Simulation summary

Rb2TeCl3Br3 (space group R3m), under uniaxial strain of +1.5% in the [11-20] direction; HSE06@PBE; calculated minimum direct energy gap: 3.169 eV
Mo2SeTe3 (space group P3m1), under uniaxial strain of -3% in the [0001] direction; GW (G0W0@PBE) (remark: doubtful); calculated minimum direct energy gap: 1.087 eV